Computed values

β-Si3N4 (P63/m), Ta on Si's site, charge -1 by r2SCAN (remark: such values missed their lab check; the ground state's spin is unsure) -> initial-state Si 2p binding-energy shift from the perfect crystal (mean over 2 atoms 3.1 Å from the defect's centre) -0.92 eV, initial-state N 1s binding-energy shift from the perfect crystal (one atom 3.2 Å from the defect's centre) -0.82 eV, initial-state Si 2p binding-energy shift from the perfect crystal (one atom 3.3 Å from the defect's centre, the lower in value of 2 sorts there) -0.52 eV, initial-state Si 2p binding-energy shift from the perfect crystal (mean over 2 atoms 3.3 Å from the defect's centre, the higher in value of 2 sorts there) -0.45 eV, initial-state N 1s binding-energy shift from the perfect crystal (one atom 3.4 Å from the defect's centre) -0.29 eV, initial-state N 1s binding-energy shift from the perfect crystal (mean over 2 atoms 4.3 Å from the defect's centre) -0.84 eV
hafnium silicate (HfSiO4) (I4_1/amd, #141), V_O-La_Hf pair, defect charge of -1 by r2SCAN (remark: such values missed their lab check; the frozen core may make Si's shifts 10 to 20% too large) -> initial-state Si 2p binding-energy shift from the perfect crystal (one atom 2.4 Å from the defect's centre) -1.04 eV, initial-state Si 2p binding-energy shift from the perfect crystal (one atom 3.0 Å from the defect's centre) -0.46 eV